diamond cubic Si [Fd-3m], Zn on Si's site next to a vacancy of Si, charge -1, spin 1/2, about Cs symmetry, nucleus: Si with 4 Si at 2.35 to 2.36 Å, 8.74 Å from the atom with the most spin, mean of 2 alike by r²SCAN on HSE06 geometries => ∫(ρ↑ − ρ↓) dV over the atom's Voronoi cell 0.020 electrons